W₂S₃Se (P3m1); r2SCAN meta-GGA (remark: doubtful: it includes the strain energy of another functional's geometry); E_f: -0.8 eV per atom